When the recoil ejection of HfCl from the surface of aminated monoclinic HfO2(001), with 3.8 bridging NH2 and 3.8 bridging OH per nm², then modified (NH2 replaced by Cl: 0.9 per nm²) (kick along the outward normal to the group HfCl as a whole, which has 5 Hf-O bonds to the surface and whose Hf lies 2.54 Å below the highest atom, 1.06 nm² cell at 0 K, one trajectory after a recoil of 17.14 eV, the departing fragment being the kicked atoms with any ligands that hung on them, less any that have broken away) is calculated with r2SCAN molecular dynamics (remark: may be off, as the trajectory didn't conserve energy well), the sphere-projected magnetic moment of the leaving fragment at 281.8 fs is 0.00 μB, the sphere-projected magnetic moment of the leaving fragment at 314.8 fs is 0.00 μB and the sphere-projected magnetic moment of the leaving fragment at 347.8 fs is 0.00 μB.

We ran r2SCAN molecular dynamics on the recoil ejection of F from the surface of HF-modified H-Si(111) (originally one H on each top Si, 3.5 HF/nm² added) (kick along the outward normal to the F atom, which has 1 F-Si bond to the surface and lies 0.28 Å below the highest atom, 1.15 nm² cell at 0 K, one trajectory after a recoil of 4.66 eV, the departing fragment being the kicked atoms with any ligands that hung on them, less any that have broken away) (remark: may be off, as the trajectory didn't conserve energy well) and found that its sphere-projected magnetic moment of the leaving fragment at 8.06 fs is 0.00 μB, its sphere-projected magnetic moment of the leaving fragment at 17.01 fs is 0.00 μB, its sphere-projected magnetic moment of the leaving fragment at 36.51 fs is 0.00 μB, its sphere-projected magnetic moment of the leaving fragment at 56.01 fs is 0.00 μB, its sphere-projected magnetic moment of the leaving fragment at 146.01 fs is 0.06 μB and its sphere-projected magnetic moment of the leaving fragment at 285.51 fs is 0.06 μB.

We ran r2SCAN molecular dynamics on the recoil ejection of MgF from the surface of clean MgO(100) after replacing O with 2 F at 8.5 nm⁻² (kick along the outward normal to the group MgF as a whole with ligands that it shared with its neighbours, which has 3 Mg-F, 1 Mg-O and 1 F-Mg bonds to the surface and whose Mg is outermost, 1.41 nm² cell at 0 K, one trajectory after a recoil of 9.7 eV, the departing fragment being the kicked atoms with any ligands that hung on them, less any that have broken away) and found that its sphere-projected magnetic moment of the leaving fragment at 99.52 fs is 0.00 μB.